ωB97M-V//ωB97X-D3(BJ) run on the gas-phase dissociation SiH3(OCH2CF3)⁺ (in loosely held pieces) → SiH3⁺ + OCH2CF3 (remark: not checked against measurements) finished: 0 K dissociation energy = 2.39 eV
PBE0-D3(BJ)//ωB97X-D3(BJ) run on gas-phase dissociative electron attachment e⁻ + AsMe2(NHMe) → AsMe2⁻ + NHMe (remark: not checked against measurements) finished: thermochemical threshold at 0 K = 1.99 eV
PBE0-D3(BJ)/SMD//B3LYP-D4 run on aqueous cleavage of the Si-N bond of SiCl(OH)2-NHSiH3 (a cluster model of nitride with leftover Cl) by HF, explicit solvation by 3 further H2O, 1 mol dm⁻³ etchant, by an associative mechanism (remark: this method missed its lab check; in ωB97M-V/SMD it lies below a neighboring minimum, so is no barrier from that side) finished: G_rel of the 2nd TS (H transfer, 25 °C, reference: reactants at infinite separation) = 7.9 kJ/mol
r2SCAN run on corundum (Al2O3), molybdenum replacing aluminum, charge state +3 finished: on-site force constant of Mo along the softest direction = 37.1 eV/Å², Mo self-force constant in the principal direction of intermediate stiffness = 44.3 eV/Å², on-site force constant of Mo along the stiffest direction = 44.3 eV/Å²